PbTiSr2O6 [#99]
functional: DFT-PBE
bulk modulus B: 80 GPa

Zn2Ge2AsP3 [#5]
functional: r2SCAN+D3(BJ)
bulk modulus B: 84 GPa